Computed values

Within HSE06, Pb3SnO in Pm-3m is found to have a ΔEf of -0.2 eV per atom.
CsBe4P2As in P4/mmm was studied in LAK, where its ΔEf equals -0.3 eV per atom.
Al5N4 in R-3m was studied in r2SCAN+D3(BJ), where its ΔEf equals -1.2 eV per atom.
Pb2SnSTeSe in Imm2 was studied in LAK, where its ΔEf equals -0.5 eV per atom.
Within rMS-RPBEl, YHfB4 in P6/mmm (superlattice period 2 + 2) is found to have a ΔEf of -0.8 eV per atom.
Within PET-MAD-S 1.6 (machine-learned potential), Cd7S5Te2 in R3m is found to have a ΔEf of -0.7 eV per atom.
Within MACE-MPA-0 (machine-learned potential), Co5Al4Sn in P4/mmm is found to have a ΔEf of -0.4 eV per atom.
Within PET-OMAD-S (machine-learned potential), InGa5As6 in P31m is found to have a ΔEf of -0.3 eV per atom.
Within rMS-RPBEl, La2PtZn in Amm2 is found to have a ΔEf of -0.7 eV per atom.
Ti8Mo2NiPt in I4/mmm was studied in vdW-DF-C09 (remark: doubtful: it includes the strain energy of another functional's geometry), where its ΔEf equals -0.3 eV per atom.
Ag2MnGeS4 in I-4 was studied in r2SCAN, where its ΔEf equals -0.5 eV per atom.
Within SG4, Zr8AgAuGa2 in P422 is found to have a ΔEf of -0.4 eV per atom.